Computed values

Crystal  Space group  Theory  Maximum on-site magnetic moment [Bohr magnetons]  μ$_{0M}$ [T]  Magnetic energy difference ΔE = E$_{other}$ − E$_{FM}$ (lowest-energy other order) [meV per magnetic atom]
BaV$_4$O$_{10}$·4H$_2$O  No. 2  r2SCAN+U  0.68  0.00  -5